Simulation summary

| Compound | Space group | Case | Theory | Magnetic moment per atom [μB per atom] |
|---|---|---|---|---|
| CoCu3SnP10 | R3m | - | GGA-PBE | 0.07 |
| Cs6CoZnCl10 | I-42m | - | MS2 | 0.17 |
| BaVS3 | P63/mmc | +1.5% shear strain between [0001] and [1-100] | optB88-vdW | 0.14 |
| Mn7CoCr4O16 | C222 | - | PBE+U | 0.07 |